Simulation summary

Zn4Pt3Pd2 (P-3m1) by r2SCAN -> average volume per atom 14.2 Å^3/atom
CoSn3 (P21/m) by r2SCAN -> average volume per atom 22.0 Å^3/atom
Zn(NH3)2Se4 (P21) by r2SCAN+rVV10 -> average volume per atom 14.6 Å^3/atom
ScAu2Al (Fm-3m) by r2SCAN -> average volume per atom 17.6 Å^3/atom
Zn3Ca (R-3m) by r2SCAN -> average volume per atom 18.3 Å^3/atom
RhNi2Sc8 (C2/m) by r2SCAN -> average volume per atom 19.7 Å^3/atom
TcTmF7 (P21) by r2SCAN -> average volume per atom 14.0 Å^3/atom
GaCoSc4 (C2/c) by r2SCAN -> average volume per atom 20.6 Å^3/atom